First-principles data

BRu2Ta (Fm-3m, cubic) / r²SCAN / ΔHf: -0.09 eV atom⁻¹
CuHgO2 (P21/c) / r²SCAN / ΔHf: -0.54 eV atom⁻¹
C2VW (R-3m, rhombohedral) / r²SCAN / ΔHf: -0.16 eV atom⁻¹
HfMoCr (Imma), no spin / r²SCAN / ΔHf: -0.01 eV atom⁻¹
Cl2H6N2Ni (Cm, monoclinic) / r²SCAN+rVV10 / ΔHf: -0.64 eV atom⁻¹
GeLi2MnO4 (Pc, monoclinic) / r²SCAN / ΔHf: -2.09 eV atom⁻¹
BiTe2Br4 (P-1) / r²SCAN+D4 / ΔHf: -0.54 eV atom⁻¹
KBaSb (Pnma) / r²SCAN / ΔHf: -0.98 eV atom⁻¹
CdSbTeY (P3m1, trigonal) / GGA-PBE / ΔHf: -0.78 eV atom⁻¹
FeCoRuGe (P4/nmm) / r²SCAN / ΔHf: -0.22 eV atom⁻¹
BaFeO3 (P-3m1) / r²SCAN+U / ΔHf: -2.19 eV atom⁻¹
Cl12Fe4Rb3 (R-3, rhombohedral) / r²SCAN+U+rVV10 / ΔHf: -1.50 eV atom⁻¹
BiO2 (I41/amd, tetragonal) / r²SCAN+D4 / ΔHf: -0.92 eV atom⁻¹
Au4Hf6Rh3Sn7 (R3, rhombohedral) / r²SCAN / ΔHf: -0.55 eV atom⁻¹
La2MnO2Cl4 (P-4m2) / r²SCAN+rVV10 / ΔHf: -2.89 eV atom⁻¹
Cs3Au2N3 (C2/m) / r²SCAN / ΔHf: -0.27 eV atom⁻¹
AsCd (P21/c, monoclinic) / r²SCAN+rVV10 / ΔHf: -0.11 eV atom⁻¹
CuKO6V2 (C2/c, monoclinic) / r²SCAN / ΔHf: -2.23 eV atom⁻¹
Lu6O13Sr4 (C2/m, monoclinic) / r²SCANh / ΔHf: -3.54 eV atom⁻¹
O4Rb2W (C2/m, monoclinic) / r²SCAN / ΔHf: -2.36 eV atom⁻¹
AgBiLi2 (F-43m, cubic) / r²SCAN / ΔHf: -0.39 eV atom⁻¹
O4OsRb2 (P-62m, hexagonal) / r²SCAN / ΔHf: -1.55 eV atom⁻¹
BeMn2 (I4/mcm, tetragonal), non-spin-polarized / r²SCAN / ΔHf: 0.21 eV atom⁻¹
Si (P41212, tetragonal), non-spin-polarized / r²SCAN / ΔHf: 0.05 eV atom⁻¹